DFT results

VRbSe2 (I-4m2) by GGA-PBEsol (remark: without LO-TO splitting) → highest phonon wavenumber at q = 0 (without LO–TO splitting) 282 cm-1
Sn2Ni2ScLa (P-3m1), at 1 GPa by GGA-PBEsol (remark: without LO-TO splitting) → highest phonon wavenumber at q = 0 (without LO–TO splitting) 233 cm-1
Al3Ni5 (Cmmm), +1% biaxial strain in the (100) plane by PET-OMat-S (machine-learned potential) (remark: without LO-TO splitting) → highest phonon wavenumber at q = 0 (without LO–TO splitting) 392 cm-1
CoMnLaP2 (I-4m2), on the lattice of SrMnCoP2 by PET-OMat-S (machine-learned potential) (remark: without LO-TO splitting) → highest phonon wavenumber at q = 0 (without LO–TO splitting) 394 cm-1
PbCuSr (I41md), on the lattice of SrCuGe by GGA-PBEsol (remark: without LO-TO splitting) → highest phonon wavenumber at q = 0 (without LO–TO splitting) 263 cm-1
Zn2Pt (P-3m1) by PBEsol+SOC (remark: without LO-TO splitting) → highest phonon wavenumber at q = 0 (without LO–TO splitting) 207 cm-1
ordered TiNiGe0.5Si0.5 (P4mm) by MACE-MPA-0 (machine-learned potential) (remark: without LO-TO splitting) → highest phonon wavenumber at q = 0 (without LO–TO splitting) 367 cm-1
RuPSe (P21/c), at 12 GPa by rev-vdW-DF2 (remark: without LO-TO splitting) → highest phonon wavenumber at q = 0 (without LO–TO splitting) 424 cm-1
ZnCaOSe (P63mc) by HSE06 hybrid DFT (remark: without LO-TO splitting) → highest phonon wavenumber at q = 0 (without LO–TO splitting) 607 cm-1
W2Ti2C3 (Imm2) by GGA-PBEsol (remark: without LO-TO splitting) → highest phonon wavenumber at q = 0 (without LO–TO splitting) 760 cm-1
WCr3Sb8 (P422), -3.6% biaxial strain in the (110) plane, other dimensions held by GGA-PBEsol (remark: without LO-TO splitting) → highest phonon wavenumber at q = 0 (without LO–TO splitting) 261 cm-1
Zn2BeCdS4 (R3m) by GGA-PBEsol (remark: without LO-TO splitting) → highest phonon wavenumber at q = 0 (without LO–TO splitting) 594 cm-1
Al2In3NAs4 (Imm2) by SevenNet-l3i5 (machine-learned potential) (remark: without LO-TO splitting) → highest phonon wavenumber at q = 0 (without LO–TO splitting) 610 cm-1
LaLuPt2 (Amm2) by GGA-PBEsol (remark: without LO-TO splitting) → highest phonon wavenumber at q = 0 (without LO–TO splitting) 139 cm-1
ordered PbGe0.25Sn0.75 (P2) by GGA-PBEsol (remark: without LO-TO splitting) → highest phonon wavenumber at q = 0 (without LO–TO splitting) 187 cm-1
ordered In0.25Ga0.75P0.5As0.5 (P3m1) by DFT-LDA (remark: without LO-TO splitting) → highest phonon wavenumber at q = 0 (without LO–TO splitting) 370 cm-1
Zn2RuLa3 (P4/mmm) by MACE-MPA-0 (machine-learned potential) (remark: without LO-TO splitting) → highest phonon wavenumber at q = 0 (without LO–TO splitting) 108 cm-1
ordered K0.5Li0.5AlSi (P4mm) by SevenNet-0 (machine-learned potential) (remark: without LO-TO splitting) → highest phonon wavenumber at q = 0 (without LO–TO splitting) 317 cm-1
Zn5Mg2Se7 (R3m) by r2SCAN meta-GGA (remark: without LO-TO splitting) → highest phonon wavenumber at q = 0 (without LO–TO splitting) 333 cm-1
In3P2As (C222) by r2SCAN meta-GGA (remark: without LO-TO splitting) → highest phonon wavenumber at q = 0 (without LO–TO splitting) 324 cm-1
HfSnS2Se2 (Cm) by rVV10 (remark: without LO-TO splitting) → highest phonon wavenumber at q = 0 (without LO–TO splitting) 292 cm-1
Ti4AgZn (P4/mmm) by MACE-MPA-0 (machine-learned potential) (remark: doubtful: it relaxed to a cell whose proportions differ from the given one's by over 8%; without LO-TO splitting) → highest phonon wavenumber at q = 0 (without LO–TO splitting) 265 cm-1
quaternary Heusler SnNiCoMn, -1% biaxial strain in the (001) plane by MACE-MPA-0 (machine-learned potential) (remark: without LO-TO splitting) → highest phonon wavenumber at q = 0 (without LO–TO splitting) 208 cm-1
ordered Hg0.125Zn0.875Se (P3m1) by GGA-PBEsol (remark: without LO-TO splitting) → highest phonon wavenumber at q = 0 (without LO–TO splitting) 242 cm-1